MACE-MPA-0 (machine-learned potential) predicts that Sb3AlN3P (P3m1) (remark: doubtful: it relaxed to a cell whose proportions differ from the given one's by over 8%) has a G_VRH of 11.00 GPa, an E_VRH of 29.40 GPa, a C11 of 93.34 GPa, a C12 of 44.49 GPa, a C13 of 12.94 GPa and a C33 of 22.15 GPa.
r2SCAN meta-GGA predicts that Pb4ZnS5 (I4, no. 79) (remark: doubtful) has a harmonic average of the effective mass of holes over crystal directions of 0.457 m_e.
DFT (PBEsol) predicts that YZrPt (P4/nmm, no. 129) has an electronic DOS in a window of about ±0.2 eV centered on the Fermi energy of 0.926 states/eV per atom, a G_VRH of 30.79 GPa, an E_VRH of 83.78 GPa, a C11 of 143.4 GPa, a C12 of 59.01 GPa and a C13 of 85.40 GPa.
r²SCAN+rVV10 gives Cu2HfP2 (P-3m1, no. 164) an electronic DOS in a window of about ±0.2 eV centered on the Fermi energy of 0.105 states/eV per atom.
DFT (PBEsol) gives Ti6PtTe2 (P-62m, no. 189) a C33 of 191.0 GPa, a C44 of 62.92 GPa, a νH of 0.315, a longitudinal sound velocity vl (polycrystalline) of 5.248 km s⁻¹, an aggregate shear-wave velocity VS of 2.729 km s⁻¹ and a Debye temperature from elastic wave velocities of 349.5 K.
DFT-LDA predicts that W2CoNi (Pmm2, no. 25) (on the lattice of W2RuNi) has an electronic DOS in a window of about ±0.2 eV centered on the Fermi energy of 0.782 states/eV per atom and a mean Fermi velocity ⟨vF⟩ of 3.536 10⁵ m/s.
r²SCAN-L predicts that ZrAg3 (P63/mmc, no. 194) has a volume per atom of 18.9 Å³ per atom.
r2SCAN meta-GGA gives Sr4N2HI (R-3m, no. 166) (remark: doubtful) a harmonic average of the effective mass of holes over crystal directions of 3.868 m_e.